First-principles data

Formula  Symmetry  System  Theory  Remark  Energy of formation [eV/atom]
PdAl2O4  Fd-3m  -  DFT (PBEsol)  -  -2.0
Si₄Ge₃Sn  No. 6  -  optB86b-vdW  doubtful: it includes the strain energy of another functional's geometry  0.1
Cu₂AuAsS₄  No. 111  -  DFT (PBE)  -  -0.1
MnHf₂As₂  No. 8  -  SevenNet-l3i5 (machine-learned potential)  -  -0.7
Cu₂CoRu  No. 156  -  PET-OMat-S (machine-learned potential)  -  0.2
TiHfPbMgO₆  No. 160  -  MACE-MPA-0 (machine-learned potential)  -  -2.7
MoTaW₂  No. 40  -  DFT (PBE)  doubtful: it includes the strain energy of another functional's geometry  0.1
Mo₃WO₁₂  No. 38  2D slab, layer number N = 1  r²SCAN+rVV10  -  -2.1
TiV₂Hf₂N₅  No. 71  -  DFT (PBE)  doubtful: it includes the strain energy of another functional's geometry  -1.4
TiHfSi₂  No. 31  -  revPBE  doubtful: it includes the strain energy of another functional's geometry  -0.8
Cd₃SSe₂  No. 119  -  DFT (r2SCAN)  -  -0.8
YGe2TaO8  I-4  -  SevenNet-0 (machine-learned potential)  -  -2.4